{"formula": "Ba2TcH7", "sg": "Cm", "xc": "DFT (PBEsol)", "lowest optical phonon frequency at Γ (imaginary shown as negative) [cm⁻¹]": 58.70}
{"formula": "Ni2PdSn", "sg": "P4/mmm", "xc": "MS-B86bl", "remark": "doubtful: it includes the strain energy of another functional's geometry", "formation enthalpy [eV/atom]": -0.29}
{"formula": "Sr2CaInO", "sg": "P4/mmm", "xc": "WC", "remark": "doubtful", "near-Fermi-level density of states (DOS, window half-width ≈ 0.2 eV) [states/eV per atom]": 0.501}
{"formula": "BiCuO2", "sg": "P63/mmc", "xc": "PET-OMAD-S (machine-learned potential)", "atomic volume [Å³/atom]": 17.0}